First-principles data

formula  space group  experiment  functional  formation energy from the elements [eV/atom]
AuAl2  Fm-3m  formation enthalpy = -30.2 kcal/mol, or -0.437 eV/atom (298 K)  r2SCAN  -0.5